Computed values

When Ta4Ru5Co (space group C2/m) is calculated with PET-OMat-S (machine-learned potential), the Debye temperature from elastic constants is 363.8 K.
When AgCd2AlS4 (space group I-42m) is calculated with DFT-LDA, the Debye temperature from elastic constants is 244.3 K.
When InGa2Sb3 (space group Cmc2_1) is calculated with MACE-MPA-0 (machine-learned potential), the Debye temperature from elastic constants is 219.6 K.
When NaBi2NbO6 (space group P2_1/c) is calculated with DFT (PBEsol), the Debye temperature from elastic constants is 324.1 K.
We ran HSE06 hybrid DFT on Ag2Al2Se3S (space group C2) and found that its Debye temperature from elastic constants is 240.6 K.
We ran SevenNet-0 (machine-learned potential) on LaYMg2Cd4 (space group P4/mmm) and found that its Debye temperature from elastic constants is 164.8 K.
When Mg5BeS3Te3 (space group Cm) is calculated with PET-OMat-S+D3(BJ) (machine-learned potential), the Debye temperature from elastic constants is 248.2 K.
When Ga2Al2P3As (space group Cmm2) is calculated with PET-OMat-S+D3(BJ) (machine-learned potential), the Debye temperature from elastic constants is 429.8 K.